When BaFe8As4 (space group I4/m) is calculated with DFT-r2SCAN, the bulk modulus B is 89 GPa.
When RbV5S8 (space group Cm) is calculated with DFT-r2SCAN, the bulk modulus B is 65 GPa.
When Zr3Ta2C5 (space group R-3m) is calculated with DFT-r2SCAN, the bulk modulus B is 273 GPa.
When Ti6WCo5 (space group Immm) is calculated with DFT-r2SCAN, the bulk modulus B is 162 GPa.
We ran DFT-r2SCAN on TiWRh6 (space group P4/mmm) and found that its bulk modulus B is 283 GPa.
We ran r²SCAN+rVV10 on C18H26K2N2O4S4 (space group P-1) and found that its bulk modulus B is 17 GPa.
When CaTi(SO4)3 (space group R3c) is calculated with DFT-r2SCAN, the bulk modulus B is 63 GPa.
When Ba2AuAs (space group R3m) is calculated with r²SCAN+rVV10, the bulk modulus B is 28 GPa.